DFT results

When a Hf atom (bonded to 7 O at 2.06 to 2.27 Å; 3.0 Å from the defect's centre; 2.9 Å into the amorphous HfO2 from the interface) at interstitial H (charge +1; 5.4 Å into the amorphous HfO2 from the interface) in a stack of amorphous HfO2/monolayer MoS2 stack is calculated with PBEsol ΔSCF on HSE06+D3(BJ) geometries (remark: atoms' shifts narrowly missed their lab check; one small model of the interface; the frozen core made Hf's shifts 21% too large in test molecules), the Hf 4f chemical shift relative to the same atom in the absence of the defect is 0.39 eV, the Hf 4f ΔBE, initial-state part (with defect minus without, same atom) is 0.39 eV and the screening part of the defect-induced Hf 4f core-level shift (same atom, with vs. without the defect) is 0.00 eV. When a Hf atom (bonded to 6 O at 2.02 to 2.64 Å and 1 Si at 2.69 Å; 1.9 Å from the defect's centre; 1.1 Å into the monoclinic HfO2 from the interface) at an O vacancy (charge -1; spin moment 1 μB; 0.6 Å into the amorphous SiO2 from the interface) in a stack of monoclinic HfO2(001) slab supported on non-crystalline SiO2 is calculated with r²SCAN ΔSCF on HSE06 geometries (remark: atoms' shifts narrowly missed their lab check; one small model of the interface; the mean of any spin-split line; the frozen core made Hf's shifts 21% too large in test molecules), the Hf 4f XPS peak shift on the binding-energy scale, measured from the mean position inside the defect-free monoclinic-phase HfO2 is -1.58 eV. When a Hf atom (bonded to 5 O at 1.93 to 2.17 Å; 2.2 Å from the defect's centre; 0.8 Å into the amorphous SiO2 from the SiO2/Hf0.5Zr0.5O2 interface nearest the channel's lower face) at an O vacancy (charge 0; 0.8 Å into the amorphous SiO2 from the SiO2/Hf0.5Zr0.5O2 interface nearest the channel's lower face) in a stack of Hf0.5Zr0.5O2 on SiO2/Si(001) is calculated with PBEsol ΔSCF on HSE06 geometries (remark: atoms' shifts narrowly missed their lab check; one small model of the interface; atoms move off their sites; without the defect, a final state kept from drawing electrons into an empty level; a final state kept from drawing electrons into an empty level; the frozen core made Hf's shifts 21% too large in test molecules), the Hf 4f chemical shift relative to the same atom in the absence of the defect is -0.34 eV, the Hf 4f ΔBE, initial-state part (with defect minus without, same atom) is -0.37 eV and the screening part of the defect-induced Hf 4f core-level shift (same atom, with vs. without the defect) is 0.03 eV. We ran LAK ΔSCF on r²SCAN geometries on a Hf atom (bonded to 2 N at 2.01 to 2.15 Å and 4 O at 2.08 to 2.25 Å; bonded to the added N; 2.2 Å into the amorphous HfO2 from the electrode's outer plane) at N on O's site (2.4 Å into the amorphous HfO2 from the electrode's outer plane) in a stack of amorphous HfO2 between TiN(001) electrodes (remark: atoms' shifts narrowly missed their lab check; one small model of the interface; the stack has a lower, rebuilt form; includes a wider rearrangement of the stack; without the defect, a final state screened by an electron from the metal, up to 1 eV under the poorly screened one; a final state screened by an electron from the metal, up to 1 eV under the poorly screened one; the frozen core made Hf's shifts 21% too large in test molecules) and found that its Hf 4f chemical shift relative to the same atom in the absence of the defect is -1.68 eV. When a Hf atom (bonded to 5 O at 2.08 to 2.17 Å and 1 W at 3.18 Å; 4.3 Å from the defect's centre; 3.0 Å into the monoclinic HfO2(010) from the electrode's outer plane) at C on O's site (1.4 Å outside the electrode's outer plane) in a stack of monoclinic HfO2(010) between tungsten(110) electrodes is calculated with PBEsol ΔSCF on r²SCAN geometries (remark: atoms' shifts narrowly missed their lab check; one small model of the interface; atoms move off their sites; without the defect, a final state screened by an electron from the metal, up to 1 eV under the poorly screened one; a final state screened by an electron from the metal, up to 1 eV under the poorly screened one; the frozen core made Hf's shifts 21% too large in test molecules), the Hf 4f chemical shift relative to the same atom in the absence of the defect is 0.00 eV, the Hf 4f ΔBE, initial-state part (with defect minus without, same atom) is 0.37 eV and the screening part of the defect-induced Hf 4f core-level shift (same atom, with vs. without the defect) is -0.37 eV. When a Hf atom (bonded to 6 O at 2.05 to 2.14 Å; 2.3 Å from the defect's centre; 1.2 Å into the amorphous HfO2 from the interface) at an O vacancy (charge +2; 0.7 Å into the amorphous In3GaZn2O8 from the interface) in a stack of a-HfO2 on a-In3GaZn2O8 is calculated with HSE06 ΔSCF (remark: atoms' shifts narrowly missed their lab check; one small model of the interface; the frozen core made Hf's shifts 21% too large in test molecules), the Hf 4f binding energy shift relative to the average inside the defect-free amorphous HfO2 is 0.43 eV. When the tantalum–nitrogen complex (Ta_Hf–N_O) in monoclinic HfO2 (space group P21/c) (charge 0, on the O site with 4 Hf at 2.14 to 2.25 Å, atom: Hf with 6 O at 2.04 to 2.27 Å and 1 N at 2.17 Å, 2.2 Å from the defect) is calculated with r²SCAN ΔSCF (remark: such values missed their lab check, which had only other elements; the frozen core may make Hf's shifts 10 to 20% too large), the binding-energy shift of the Hf 4f photoemission peak from its position in the defect-free material is -0.32 eV, the initial-state Hf 4f binding-energy shift with respect to the pristine crystal is -0.21 eV and the screening contribution to the Hf 4f binding-energy shift with respect to the pristine crystal is -0.11 eV. We ran r²SCAN ΔSCF on HSE06 geometries on a Hf atom (bonded to 6 O at 1.95 to 2.47 Å; 2.5 Å from the defect's centre; 0.6 Å into the amorphous HfO2 from the SiO2/HfO2 interface nearest the channel's upper face) at an O vacancy (charge 0; 1.6 Å into the amorphous HfO2 from the SiO2/HfO2 interface nearest the channel's upper face) in a stack of HfO2 on SiO2/Si(001) (remark: atoms' shifts narrowly missed their lab check; one small model of the interface; atoms move off their sites; the defect has rebonded away from its first site; a final state kept from drawing electrons into an empty level; the frozen core made Hf's shifts 21% too large in test molecules) and found that its Hf 4f binding energy shift relative to the average inside the defect-free amorphous HfO2 is -0.38 eV. We ran PBEsol ΔSCF on HSE06+D3(BJ) geometries on a Hf atom (bonded to 6 O at 2.06 to 2.36 Å; 2.1 Å from the defect's centre; 5.4 Å into the amorphous HfO2 from the interface) at an O vacancy (charge 0; 6.2 Å into the amorphous HfO2 from the interface) in a stack of amorphous HfO2/monolayer WS2 stack (remark: atoms' shifts narrowly missed their lab check; one small model of the interface; the frozen core made Hf's shifts 21% too large in test molecules) and found that its Hf 4f binding energy shift relative to the average inside the defect-free amorphous HfO2 is -0.34 eV, its initial-state part of ΔEB(Hf 4f) w.r.t. the mean EB of interior sites in amorphous HfO2 with the defect absent is 0.14 eV and its total minus initial-state Hf 4f BE shift, both measured from the mean line inside the amorphous HfO2 with the defect absent is -0.48 eV. We ran r²SCAN ΔSCF on HSE06 geometries on a Hf atom (bonded to 5 O at 1.89 to 2.17 Å; 3.2 Å from the defect's centre; 2.2 Å into the amorphous HfO2 from the interface) at an O vacancy with 2 La in place of 2 Hf beside it (charge +2; 1.5 Å into the amorphous HfO2 from the interface) in a stack of amorphous HfO2 on amorphous In2O3 (remark: atoms' shifts narrowly missed their lab check; one small model of the interface; includes a wider rearrangement of the stack; the frozen core made Hf's shifts 21% too large in test molecules) and found that its Hf 4f chemical shift relative to the same atom in the absence of the defect is -0.05 eV. When the tantalum–hafnium complex (Ta_Zr–Hf_Zr) in monoclinic ZrO2 (space group P21/c) (charge +1, atom: Hf with 7 O at 2.05 to 2.29 Å, part of the defect) is calculated with r²SCAN ΔSCF (remark: such values missed their lab check, which had only other elements; the frozen core may make Hf's shifts 10 to 20% too large), the Hf 4f core-level binding energy shift relative to substitutional Hf on the Zr site in charge state 0 is 0.23 eV, the initial-state term of ΔEB(Hf 4f) (reference: Hf on the Zr site, defect charge 0) is 0.22 eV and the core-hole screening contribution to the Hf 4f binding-energy shift with respect to substitutional Hf_Zr with charge 0 is 0.01 eV. When a Hf atom (bonded to 6 O at 2.01 to 2.24 Å; 2.5 Å from the defect's centre; 4.3 Å into the amorphous HfO2 from the interface) at an O vacancy (charge +2; 3.1 Å into the amorphous HfO2 from the interface) in a stack of a-HfO2 on a-InGaZn4O7 is calculated with PBEsol ΔSCF on HSE06 geometries (remark: atoms' shifts narrowly missed their lab check; one small model of the interface; includes a wider rearrangement of the stack; the frozen core made Hf's shifts 21% too large in test molecules), the Hf 4f binding energy shift relative to the average inside the defect-free amorphous HfO2 is 0.42 eV, the initial-state part of ΔEB(Hf 4f) w.r.t. the mean EB of interior sites in amorphous HfO2 with the defect absent is 0.44 eV and the total minus initial-state Hf 4f BE shift, both measured from the mean line inside the amorphous HfO2 with the defect absent is -0.02 eV.